Simulation summary

[r2SCAN+rVV10] a-Nb2O5, reaction Nb-O + CH3OH → Nb-OCH3 + H-O of one molecule with one Nb-O bond, product of attack on a representative 1.83 Å Nb–O bond, attacked Nb initially coordinated by 5 O, leaving O by 2 Nb at 136° to that bond (remark: a learned potential made the glass; other bonds change too; the attacked bond doesn't fully break; the search may have missed a lower form): atoms-in-molecules (AIM) charge on the Nb undergoing attack = 2.84 e, AIM charge on the departing oxygen atom = -1.28 e, Bader charge on the O atom of the molecule = -1.16 e, q_Bader(transferred H) = 0.67 e
[a collision-limit estimate on CCSD(T)//PBE0-D3(BJ) with Lindemann falloff] gas-phase reaction cyclo[CH2CH2CHCHCHCHCHCH] → cyclo[CH2CHCHCHCHCHCHCH] + H (remark: not checked against measurements): upper-limit log10 k (k in s⁻¹) at 300 °C with 100 Pa of N2 as bath gas = -5.9
[r2SCAN+rVV10] pristine (0001) facet of β-phase Si3N4, etch step PF3(g) → F (on 1 Si) + PF2 (on 1 N and 1 Si) (PF3 breaking its P-F bond), 1.50 nm² surface cell (remark: not checked against measurements; a barrierless path may exist; the path starts from an adduct; the saddle covers only a later part of the step; the surface is metastable, as it has a lower form): activation energy from the adsorbed state = 0.08 eV, relative TS energy (separated reactants = 0) = -1.66 eV
[rev-vdW-DF2] (110) face of Si with one Si–H bond per top-layer atom, ordered monolayer of the alkene C12H7F17 (Si-H* + R-CH=CH2 → Si-CH2CH2R*, R = 1H,1H,2H,2H-perfluorodecyl), 2.39 molecules per square nanometre, with 1 in the computational cell (remark: this kind of calculation missed its lab check): film thickness from the topmost atom of the uncoated substrate to the topmost atom of the monolayer, ignoring hydrogen = 11.4 Å